Calculated properties

low-cristobalite SiO$_2$(101) (single-silanol coverage: 4.9 nm⁻²), band of the Si-O stretch of O bonded to Hf and Si (mixed with the Hf-O stretch of O bonded to Hf and Si; the higher in wavenumber of 2 such; one mode per cell) at the reacting site after the step Hf-O-H* + SiMe3(NMe2) → Hf-O-SiMe3* + HNMe2 (earlier: HfCl4 binds at O-H and loses Cl as HCl, then H2O replaces the grafted group's Cl with OH, releasing HCl (three times)), 1.6 nm² cell | GGA-PBEsol (remark: another conformer than in r2SCAN+rVV10; the product may have lower forms) | mean length of the stretching bonds 1.621 Å